First-principles data

| Compound | Space group | Method | Remark | Result |
|---|---|---|---|---|
| BaFe2SnO6 | P4/mmm | rigid-ion Morse (force field) | without LO-TO splitting | highest zone-center phonon frequency 847 cm⁻¹ |
| YSc2Al2N5 | R3m | PBE | - | formation energy -1.45 eV per atom |